Simulation summary

amorphous InGaZnO4 of low density (4.75 g/cm³), O atom (bonded to 2 In, 1 Ga and 1 Zn; to 2 In and 1 Ga without the defect; 3.58 Å from the defect) at interstitial H (charge +1; as a hydroxyl; nearest metals In at 2.6 Å, In at 2.7 Å, Zn at 3.0 Å, Zn at 3.6 Å and Zn at 3.8 Å); r2SCAN meta-GGA (remark: not checked against measurements; a learned potential made the glass; without the cell's charged background, about 0.2 eV higher per unit of positive charge; with the core hole its sign may differ); initial-state ΔBE(O 1s) vs. the O mean in the defect-free film: 0.38 eV; initial-state O 1s core-level shift (CLS) from the same atom's binding energy in the pristine structure: 0.93 eV